At the r2SCAN+rVV10 level, a free-standing (001) film of 6 cation layers cut from polar orthorhombic (Pca21) Hf0.5Zr0.5O2 (polar axis c, Hf and Zr in alternate planes, with 1 × (O replaced by N on the positive face and H⁺ added on the negative face) per 26 Å² cell) (remark: not checked against measurements) shows an average interatomic distance from N to its 4 cation neighbours inside the film of 2.11 Å and a film-interior average Bader charge of nitrogen bonded to 4 cations of -1.66 e. At the GGA-PBEsol level, O diffusion along the Σ13 (431)[-111] symmetric tilt grain boundary in fcc Cu (remark: the same calculation in r2SCAN missed its lab check) shows a relative energy of substitutional O, referenced to the most stable O state there of 0.00 eV and an energy of O in the interstitial position above its ground-state configuration there of 0.14 eV. According to r2SCAN+rVV10, Pt(MeCp)Me3 adsorbed on bare θ-TaN(0001), ending in Ta (coverage 1.12 per nm², intact) (remark: partly dissociated, with a bond stretched by over 18%; the surface is metastable, as it has a lower form; at best metastable, as a reacted form is lower in r2SCAN+rVV10) has a net Bader charge of the adsorbate of -2.90 e and a Δφ upon adsorption of -1.88 eV. At the rev-vdW-DF2 level, the reaction AlH* → Al* + H* on Al/Cu-terminated η2-CuAl(001) (axes b < c < a) (remark: this method puts whole depositions too far uphill) shows a surface reaction energy ΔE, each adsorbate in its own cell of 0.19 eV. At the r2SCAN+rVV10 level, the reaction Ta-N + H2 → Ta-H + H-N of one molecule with one Ta-N bond in amorphous Ta3N5 (at one 2.2 Å bond picked for a low transition state and for a low product, with the attacked Ta bonded to 6 N, and the leaving N to 3 Ta at angles of 94° and 172° to the bond, with the molecule beside it, before it reacts) (remark: a learned potential made the glass) shows a Bader charge on the attacked Ta atom of 2.57 e, an atoms-in-molecules (AIM) net charge of the leaving nitrogen of -1.48 e, a Bader effective charge of the attacking H atom from the molecule of 0.11 e and a Bader effective charge of the H atom that undergoes transfer of -0.16 e. According to r2SCAN+rVV10//rev-vdW-DF2, Al(CH3)2Cp adsorbed on Al/Ru-terminated RuAl(110) (remark: the same calculation in rev-vdW-DF2 missed its lab check on binding energies; an adsorbate's ring lies on the surface, and has nearly left its metal; some starts fell apart, so it may be short-lived; the slab's lower magnetic state isn't used) has a ΔG$_{ads}$ (harmonic approximation, 200 °C, 10 Pa) of -1.87 eV, a ΔG$_{ads}$ (harmonic approximation, 300 °C, 10 Pa) of -1.53 eV and a ΔG$_{ads}$ (harmonic approximation, 400 °C, 10 Pa) of -1.20 eV. At the r²SCAN level, a Zn atom (with a share of the trapped electrons; neighbours O at 1.93, 1.97 and 2.16 Å; nearest metal Zn at 2.38 Å; 1.95 Å from the defect) at an O vacancy (charge 0; the missing O was bonded to 5 Zn; nearest metals Zn at 1.9 Å, Zn at 2.0 Å, Zn at 2.1 Å, Zn at 2.4 Å and Zn at 2.6 Å) in amorphous oxide of Ga and Zn in the atomic ratio 1:5 (remark: such values missed their lab check; a learned potential made the glass) shows a ⁶⁷Zn quadrupolar coupling constant C_Q of 23.2 MHz and a η$_{Q}$ of 0.46. At the r2SCAN+rVV10 level, bare hexagonal La$_{2}$O$_{3}$(0001) after exchange of 1.7 O/nm², each for 2 Br (1.20 nm² cell) shows a valence band maximum of the slab's upper half relative to vacuum of -6.97 eV and a conduction band minimum of the slab's upper half relative to vacuum of -2.87 eV. At the RPBE//r2SCAN+rVV10 level, the ligand transfer F* + AlCl2(CH3) → Cl* + AlFCl(CH3), which hands Cl to a top Sn atom (originally bonded to 5 O and 1 F) on surface-fluorinated rutile-type SnO$_{2}$(110) with an areal F density of 9.3 nm⁻² (1.29 nm² cell) (remark: r2SCAN+rVV10 missed its lab check on barriers; a lower path may exist; sensitive to the slab's thickness) shows an intrinsic activation energy (relative to the adsorbed reactant) of 0.18 eV, an apparent activation barrier relative to the separated reactants of 0.05 eV and an E$_{a}$,rev (from the adsorbed products) of 0.37 eV. According to r2SCAN+rVV10, Be/Zr co-doped rocksalt AlN with 25% Be and 25% Zr on the cation sites (stress-free, one quasi-random Al24Be12Zr12N48 cell) has an effective number of nearest neighbors of Al of 5.5, a mean bond length around Al of 2.037 Å, an effective number of nearest neighbors of Zr of 5.5, a mean bond length around Zr of 2.163 Å, an effective number of nearest neighbors of Be of 3.0 and a mean bond length around Be of 1.706 Å. According to r²SCAN, a Ga atom (with a share of the trapped electrons; neighbours O at 1.87, 1.94 and 1.98 Å; nearest metal Ga at 2.43 Å; 1.41 Å from the defect) at an O vacancy (charge 0; the missing O was bonded to 3 Ga; nearest metals Ga at 1.4 Å, Ga at 1.6 Å, Ga at 2.3 Å, Ga at 3.1 Å and Ga at 3.6 Å) in amorphous form of Ga$_{2}$O$_{3}$ (remark: such values missed their lab check; a learned potential made the glass; the sign means little, as η is near 1) has a ⁷¹Ga NMR quadrupolar coupling parameter C_Q of 18.1 MHz and a η$_{Q}$ of 0.93. At the HSE06 ΔSCF on r2SCAN+rVV10 geometries level, a C atom (bonded to 3 H and N; C-N 1.46 Å; one of 5 alike) of intact adsorbed HfCp(NMe2)3 on bare bixbyite In2O3(111) (coverage 0.56 per nm²) (remark: not checked against measurements; at best metastable, as a reacted form is lower) shows a C 1s BE shift with respect to C attached to 3 H and one N in the free CpHf(NMe2)3 molecule of 0.33 eV. At the HSE level, N on O's site next to N on O's site in MgO in Fm-3m (charge +1, spin 1/2, about D2h symmetry, nucleus: Mg with 5 O at 2.07 to 2.12 Å and 1 N at 2.25 Å, 2.25 Å from the atom with the most spin, mean of 4 alike) (remark: this charge is never the stable one) shows a C$_{Q}$(²⁵Mg) of 3.63 MHz, a quadrupolar asymmetry parameter η$_{Q}$ of 0.24, a spin-up minus spin-down electron count in the atom's Voronoi cell of 0.027 electrons, a s contribution to the site's PAW-sphere spin magnetisation of 0.003 electrons, an atomic p spin population ρ$_{p}$ (PAW sphere) of 0.005 electrons and an atomic d spin population ρ$_{d}$ (PAW sphere) of 0.002 electrons. At the RPBE//r2SCAN+rVV10 level, the reaction Te (adatom) + Si (top layer) → Te (top layer) + Si (adatom) (incorporation of an adatom) on clean Si(001)-2×1, strained by +3.0% in its plane (2.51 nm² cell) (remark: not checked against measurements; includes a rearrangement of the surface) shows a reaction energy for incorporation (negative = exothermic) of 0.57 eV. According to r2SCAN with HSE06 band edges, the point defect C$_{i}$ in cubic GaAl$_{3}$P$_{4}$ in P-43m, #215 (an ordered alloy) (remark: a lower state may be missing; a charge may not be stable) has a trap level E$_{t}$ − E$_{v}$ (2+/+) of 0.21 eV, a trap depth E$_{c}$ − E$_{t}$ (2+/+) of 2.09 eV, an acceptor ionization energy (0/−) of 1.86 eV, a trap depth E$_{c}$ − E$_{t}$ (0/−) of 0.45 eV, a trap level E$_{t}$ − E$_{v}$ (−/2−) of 2.07 eV and a trap depth E$_{c}$ − E$_{t}$ (−/2−) of 0.24 eV. According to B2GP-PLYP-D3(BJ)//ωB97X-D3(BJ), dissociative electron attachment to Pd(OH)(N,N'-dimethylacetamidinate) in the gas phase, giving Pd(OH) + the N,N'-dimethylacetamidinate anion (Me-amd: N,N'-dimethylacetamidinato) (remark: not checked against measurements) has a 0 K thermochemical limit for the reaction of 1.25 eV. At the binary-encounter-Bethe (BEB) theory on G0W0 levels//ωB97X-D3(BJ) level, gaseous Se(OH)2 (name: dihydroxoselenium) (remark: not checked against measurements) shows a total electron-impact ionization cross section at 10 eV of 0.149 Å², a total electron-impact ionization cross section at 12 eV of 0.520 Å², a total electron-impact ionization cross section at 15 eV of 1.36 Å², a total electron-impact ionization cross section at 20 eV of 3.02 Å², a total electron-impact ionization cross section at 30 eV of 5.42 Å² and a total electron-impact ionization cross section at 50 eV of 7.51 Å². According to DD-r2SCAN, interstitial Cu in alpha-Al2O3 in R-3c (net spin 1 μB at charge +2 and 0 μB at charge +1) (remark: such values missed their lab check) has a vertical photoluminescence energy for electron capture at charge +2 of 4.42 eV, an E$_{opt}$ (vertical), electron photoionization to the conduction band from charge +1 of 7.55 eV, a vertical photoluminescence energy for hole capture at charge +1 of 2.60 eV and a vertical photoionization energy for hole emission from charge state +2 of 5.73 eV. At the r²SCAN level, the Cl$_{i}$-Bi$_{Si}$ complex in diamond cubic Si in Fd-3m, #227 (net spin 0 μB at charge +2 and 1 μB at charge +1) (remark: one charge is never the lowest (negative U); the pair isn't bound at some charges) shows a ΔQ (+2/+1) of 1.99 amu^½ Å and a maximum ionic displacement between the +2 and +1 charge states of 0.26 Å. According to HSE, free-standing 2H-MoSe$_{2}$ monolayer containing Y_Mo beside V_Se (remark: a lower bound, as the guest's own compounds aren't counted; not checked against measurements) has a defect formation energy in the neutral charge state, Mo-rich limit, hcp Y reference of 1.31 eV and a defect formation energy in the neutral charge state, Se-rich limit, hcp Y reference of 0.15 eV. At the r2SCAN molecular dynamics level, the gallium recoil atom in cubic GaP in F-43m, #216 (bonded to 4 P, 144-atom cell at 0 K, kicked along [1 1 0.17], 28° from pointing at a bonded neighbour, on a line that passes 0.5 Å from the Ga atom 3.8 Å ahead, one trajectory after a recoil of 35.7 eV) shows an instantaneous KE of the primary recoil (t = 652.97 fs) of 0.74 eV, an instantaneous KE of the primary recoil (t = 976.46 fs) of 0.29 eV and an instantaneous KE of the primary recoil (t = 1466.91 fs) of 0.08 eV. At the r2SCAN on HSE06 geometries level, the Ta$_{Zr}$-Ga$_{Zr}$ complex in baddeleyite (ZrO$_{2}$) (charge +1, spin 1/2, about C1 symmetry, nucleus: O with 3 Zr at 2.04 to 2.18 Å, 2.93 Å from the atom with the most spin) (remark: a lower, rearranged state exists; in a test radical the isotropic part was over 25% off the all-electron value) shows a Fermi contact hyperfine coupling a$_{iso}$ of ¹⁷O of -5.47 MHz and a ¹⁷O dipolar hyperfine coupling T (A∥ = a$_{iso}$ + 2T) of -5.70 MHz. According to r2SCAN+rVV10, the band of the Mo-O stretch of O bonded to Mo and Si (mixed with the Si-O stretch of O bonded to Mo and Si; bend of OH bonded to Si; one mode per cell) at the reacting site before the step O-MoCl4* + BEt3 → O-MoEtCl3* + BEt2Cl (earlier: MoCl5 binds at O-H and loses Cl as HCl) on α-cristobalite SiO2(101) with 4.9 single silanols per nm² (1.6 nm² cell) has an average interatomic distance in the bonds that stretch of 1.791 Å, an interatomic force constant along the bond axis, from the Cartesian Hessian of 28.7 eV/Å² and a relative weight of the specified vibration in the band of 32 %. According to LAK on r2SCAN geometries, an O atom (bonded to 3 In and 1 Ga; 2.79 Å from the defect) at an O vacancy holding two H (charge 0; as two H on metals; the missing O was bonded to 1 In and 2 Ga; nearest metals Ga at 2.0 Å, In at 2.0 Å, Ga at 2.4 Å, Ga at 3.0 Å and Ga at 3.2 Å) in amorphous oxide of In and Ga in the atomic ratio 1:5 (remark: such values missed their lab check; a learned potential made the glass) has a ¹⁷O QCC (C_Q) of 3.16 MHz. At the r²SCAN level, an O atom (bonded to 3 In; 3.35 Å from the defect) at an O vacancy holding two H (charge 0; as two H on metals; the missing O was bonded to 4 In; nearest metals In at 1.7 Å, In at 2.4 Å, In at 2.4 Å, In at 2.8 Å and Zn at 3.7 Å) in amorphous oxide of In and Zn in the atomic ratio 2:1 (remark: such values missed their lab check; a learned potential made the glass; includes a lasting rearrangement of the glass) shows a ¹⁷O QCC (C_Q) of 6.13 MHz and a η$_{Q}$ of 0.39. At the r2SCAN+rVV10 level, the reaction Sr* + 2 F* + PMe3(g) → Sr vacancy + SrF2(PMe3)(g) at a top Sr atom (originally bonded to 7 F) on SrF$_{2}$(111) (1.29 nm² cell) (remark: not checked against measurements) shows a total reaction energy per atom removed of 6.01 eV. According to LAK on r2SCAN geometries, an O atom (bonded to 4 In; 2.86 Å from the defect) at interstitial H (charge -1; as a hydroxyl; nearest metals In at 2.6 Å, In at 2.6 Å, Ga at 2.8 Å, Ga at 2.9 Å and In at 2.9 Å) in amorphous oxide of In and Ga in the atomic ratio 2:1 (remark: such values missed their lab check; a learned potential made the glass; it may ionize in a larger cell; metals trap two of the electrons, and in HSE06 such forms are almost never as stable as charge +1; includes a lasting rearrangement of the glass) has a ¹⁷O QCC (C_Q) of 1.88 MHz. At the r²SCAN level, a Zn atom (bonded to 4 O; 3.10 Å from the defect) at an O vacancy holding one H (charge -1; as H on metal; the missing O was bonded to 1 In and 3 Zn; nearest metals Zn at 1.7 Å, In at 1.8 Å, Zn at 2.2 Å, Zn at 2.5 Å and Zn at 3.5 Å) in amorphous InGaZnO_x (In/Ga/Zn molar ratio 1/1/2) (remark: such values missed their lab check; a learned potential made the glass; it may ionize in a larger cell; metals trap two of the electrons, and in HSE06 such forms are almost never as stable as charge +1) shows a ⁶⁷Zn quadrupolar coupling constant C_Q of -21.0 MHz and a η$_{Q}$ of 0.67. At the r²SCAN level, the Y$_{Sn}$-Y$_{Sn}$ complex in tetragonal SnO (charge +2, atom: Y with 5 O at 2.12 to 2.25 Å, part of the defect) shows a ground-state Bader charge of Y of 2.18 e. According to r²SCAN, the point defect Hf$_{Al}$ in rhombohedral LaAlO$_{3}$ in R-3c, #167 (charge +1) has a q$_{Bader}$(O) averaged over 6 atoms 2.0 Å from the defect center of -1.45 e, a q$_{Bader}$(La) averaged over 8 atoms 3.4 Å from the defect center of 2.15 e, a Bader atomic charge at a single Al site (distance to defect centre: 3.8 Å) of 2.52 e and a Bader atomic charge at a single Al site (distance to defect centre: 5.4 Å) of 2.52 e. At the r2SCAN+rVV10//rev-vdW-DF2 level, the reaction Ni(iPr-amd)* → Ni(CH3CH(CH3)NC(CH3)NC(CH3)CH3)* + H* on Al-terminated NiAl(100) (iPr-amd: N,N'-diisopropylacetamidinate) (remark: this method puts whole depositions too far uphill) shows a surface reaction energy ΔE, each adsorbate in its own cell of -0.15 eV. At the HSE06 on r2SCAN geometries level, an In atom (bonded to 6 O at 2.10 to 2.41 Å) in amorphous InGaZnO_x (In/Ga/Zn molar ratio 1/2/1) (defect-free, quenched sample 5) (remark: such values missed their lab check, which had only other elements; a learned potential made the glass) shows a ¹¹⁵In NQCC (C_Q) of -249 MHz.